{"formula": "Fe6Ge5", "sg": "C2/m, no. 12", "xc": "r²SCAN", "total magnetic moment per atom [μ_B/atom]": 1.15}
{"formula": "Li2SnTeO6", "sg": "Pnn2, no. 34", "xc": "r²SCAN+rVV10", "total magnetic moment per atom [μ_B/atom]": 0.00}
{"formula": "Sc11Ga20TcO48", "sg": "F222, no. 22", "xc": "r²SCAN", "remark": "the magnetic order is undecided", "total magnetic moment per atom [μ_B/atom]": 0.05}
{"formula": "NbNi2Al5", "sg": "I4/mmm, no. 139", "xc": "r²SCAN", "total magnetic moment per atom [μ_B/atom]": 0.00}